crystal, symmetry, theory, result, experiment
SrIn2P2, "P63/mmc, no. 194", r2SCAN+rVV10, ρ 4.83 g/cm³; energy above the convex hull of competing phases -72 meV/atom; E_coh 3.65 eV per atom, -
RaSrDy4O8, "Pmc21, no. 26", PBE0, ρ 8.44 g/cm³; energy above the convex hull of competing phases 14 meV/atom, -
Co3Sn2S2, R-3m, DFT-r2SCAN, ρ 7.36 g/cm³; energy above the convex hull of competing phases 20 meV/atom; E_coh 4.09 eV per atom; electronic DOS g(E_F) 0.25 per eV per atom, "density = 7.25 g/cm³ (rhombohedral, 298 K, calculated from X-ray cell)"
KPtAg, "Imma, no. 74", DFT-r2SCAN, ρ 8.96 g/cm³; energy above the convex hull of competing phases 6 meV/atom; E_coh 3.30 eV per atom; electronic DOS g(E_F) 0.20 per eV per atom, -
Zr2TiO6, "P42/mnm, no. 136", DFT-r2SCAN, ρ 5.01 g/cm³; energy above the convex hull of competing phases 66 meV/atom; E_coh 7.22 eV per atom, -
Hf2MoAl3, "Cmcm, no. 63", DFT-r2SCAN, ρ 8.48 g/cm³; E_coh 5.31 eV per atom; electronic DOS g(E_F) 0.542 per eV per atom, -
HoScOs, "Pnma, no. 62", DFT-r2SCAN, ρ 10.42 g/cm³; energy above the convex hull of competing phases -5 meV/atom; electronic DOS g(E_F) 0.30 per eV per atom, -
In2SnS, "I-42d, no. 122", DFT-r2SCAN, ρ 5.11 g/cm³; energy above the convex hull of competing phases 65 meV/atom; E_coh 3.04 eV per atom, -
LaZn5, "P6/mmm, no. 191", DFT-r2SCAN, ρ 7.23 g/cm³; energy above the convex hull of competing phases 1 meV/atom; E_coh 2.22 eV per atom; electronic DOS g(E_F) 0.34 per eV per atom, -
GaAl2P3, Imm2, DFT-r2SCAN, ρ 2.93 g/cm³; energy above the convex hull of competing phases 3 meV/atom; E_coh 4.03 eV per atom, -
Na4Bi2O5, "P-1, no. 2", DFT-r2SCAN, ρ 5.70 g/cm³; energy above the convex hull of competing phases 12 meV/atom; E_coh 3.62 eV per atom, -
SnV4O12, "C2/c, no. 15", r2SCAN+rVV10, ρ 4.28 g/cm³; energy above the convex hull of competing phases 35 meV/atom; E_coh 5.75 eV per atom, -
Ag7Au2, P-31m, DFT-r2SCAN, ρ 12.24 g/cm³; energy above the convex hull of competing phases 14 meV/atom; E_coh 3.03 eV per atom; electronic DOS g(E_F) 0.26 per eV per atom, -
ZnGeAsP, I212121, r2SCAN+rVV10, ρ 4.84 g/cm³; energy above the convex hull of competing phases 7 meV/atom; E_coh 3.33 eV per atom, -
KAg2SbS4, "I-42m, no. 121", DFT-r2SCAN, ρ 4.13 g/cm³; energy above the convex hull of competing phases -1 meV/atom; E_coh 3.11 eV per atom, -
AlSiS, "R-3m, no. 166", r2SCAN+rVV10, ρ 2.25 g/cm³; energy above the convex hull of competing phases 24 meV/atom; E_coh 4.56 eV per atom, -